Simulation summary

crystal & symmetry & system & theory & remark & result \\
\hline
indium gallium zinc oxide InGaZnO$_{4}$ & P2/m & Zn$_\text{Ga}$–V$_\text{O}$ center, cation-ordered structure, O site coordinated by 2 Ga + 2 Zn (mean distance 1.99 Å), total magnetic moment 1 μB for q = 0 and 0 μB for q = -1 & HISS + one-dimensional multiphonon theory with HSE06 coupling & one charge is never the lowest (negative U); such values missed their lab check badly, and real capture can be far faster & σ$_{n}$(T = 300 K) for direct multiphonon capture of an electron at a defect of charge 0 5.5e-15 cm² \\
monoclinic HfO2 & P21/c & Sc on Hf's site next to interstitial H, net spin 1 μB at charge -1 and 0 μB at charge -2 & DD-r2SCAN + one-dimensional multiphonon theory with HSE06 coupling & one charge is never the lowest (negative U); the pair isn't bound at some charges; one vibration describes it poorly; the carrier changes its orbital on the way; the host also self-traps holes; other routes probably dominate; such values missed their lab check badly, and real capture can be far faster & direct multiphonon-emission cross section for valence-band hole capture at 300 K, q = -2 1.8e-21 cm² \\
4H-SiC & P6$_{3}$mc & B$_\text{Si}$–V$_\text{C}$ center, on a hexagonal C lattice site and a quasi-cubic Si lattice site, total spin moment 1 μB in the 0 charge state and 0 μB in the -1 charge state & HSE06 + one-dimensional multiphonon theory & such values missed their lab check badly, and real capture can be far faster & σ$_{n}$(T = 300 K) for direct multiphonon capture of an electron at a defect of charge 0 5.2e-14 cm²; σ$_{n}$(T = 150 K) for direct multiphonon capture of an electron at a defect of charge 0 6.8e-14 cm²; σ$_{n}$(T = 450 K) for direct multiphonon capture of an electron at a defect of charge 0 4.4e-14 cm²; electron capture coefficient C$_{n}$ at 300 K by direct multiphonon capture, initial charge state 0 1e-06 cm³/s; E$_{a}$ of the electron capture cross section around 300 K, defect initially in charge state 0 -0.01 eV \\
wurtzite GaN & P63mc & Li on Ga's site, net spin 1 μB at charge -1 and 0 μB at charge -2 & HSE06 + one-dimensional multiphonon theory & the carrier changes its orbital on the way; such values missed their lab check badly, and real capture can be far faster & σ$_{n}$(T = 300 K) for direct multiphonon capture of an electron at a defect of charge -1 2.4e-23 cm²; σ$_{n}$(T = 150 K) for direct multiphonon capture of an electron at a defect of charge -1 1.1e-24 cm²; σ$_{n}$(T = 450 K) for direct multiphonon capture of an electron at a defect of charge -1 2.6e-22 cm²; electron capture coefficient C$_{n}$ at 300 K by direct multiphonon capture, initial charge state -1 6.2e-16 cm³/s; E$_{a}$ of the electron capture cross section around 300 K, defect initially in charge state -1 0.14 eV \\
alpha-Al2O3 & R-3c & S on O's site, net spin 0 μB at charge +2 and 1 μB at charge +1 & r2SCAN + one-dimensional multiphonon theory with HSE06 coupling & one charge is never the lowest (negative U); a lower electronic state was found; one vibration describes it poorly; such values missed their lab check badly, and real capture can be far faster & direct multiphonon-emission cross section for valence-band hole capture at 300 K, q = +1 2.9e-21 cm² \\
beta-Si3N4 & P63/m & Re on Si's site, net spin 0 μB at charge -1 and 1 μB at charge -2, in a metastable form at charge -2 & r2SCAN + one-dimensional multiphonon theory with HSE06 coupling & one charge is never the lowest (negative U); the carrier changes its orbital on the way; from an extrapolated curve; such values missed their lab check badly, and real capture can be far faster & σ$_{n}$(T = 300 K) for direct multiphonon capture of an electron at a defect of charge -1 2.4e-17 cm² \\
monoclinic Ga$_{2}$O$_{3}$ & - & As$_\text{O}$, O site in a shell of 3 Ga, mean radius 1.87 Å, charge states +1 and 0 with net moments of 0 μB and 1 μB respectively, the 0 state being metastable & r2SCAN + one-dimensional multiphonon theory with HSE06 coupling & one charge is never the lowest (negative U); the host also self-traps holes; such values missed their lab check badly, and real capture can be far faster & direct multiphonon-emission cross section for valence-band hole capture at 300 K, q = 0 2.7e-20 cm² \\
α-quartz SiO$_{2}$ & P3$_{2}$21 & Na$_\text{i}$, net magnetization 0 μB (q = +1), 1 μB (q = 0) & HISS + one-dimensional multiphonon theory with HSE06 coupling & one charge is never the lowest (negative U); one vibration describes it poorly; from an extrapolated curve; other routes probably dominate; such values missed their lab check badly, and real capture can be far faster & σ$_{n}$(T = 300 K) for direct multiphonon capture of an electron at a defect of charge +1 5.9e-22 cm² \\
Si & - & Zn$_\text{Si}$–Fe$_\text{i}$ center, net magnetization 4 μB (q = 0), 3 μB (q = -1) & HISS + one-dimensional multiphonon theory with HSE06 coupling & from an extrapolated curve; other routes probably dominate; such values missed their lab check badly, and real capture can be far faster & σ$_{n}$(T = 300 K) for direct multiphonon capture of an electron at a defect of charge 0 8.1e-19 cm² \\
bixbyite In2O3 & Ia-3 & vacancy of O next to a vacancy of O, net spin 1 μB at charge +3 and 0 μB at charge +2, in a metastable form at charge +3 & HSE06 + one-dimensional multiphonon theory & one charge is never the lowest (negative U); the pair isn't bound at some charges; from an extrapolated curve; such values missed their lab check badly, and real capture can be far faster & σ$_{n}$(T = 300 K) for direct multiphonon capture of an electron at a defect of charge +3 1.8e-14 cm²; σ$_{n}$(T = 150 K) for direct multiphonon capture of an electron at a defect of charge +3 8.5e-15 cm²; σ$_{n}$(T = 450 K) for direct multiphonon capture of an electron at a defect of charge +3 4e-14 cm²; electron capture coefficient C$_{n}$ at 300 K by direct multiphonon capture, initial charge state +3 4.4e-07 cm³/s; E$_{a}$ of the electron capture cross section around 300 K, defect initially in charge state +3 0.05 eV \\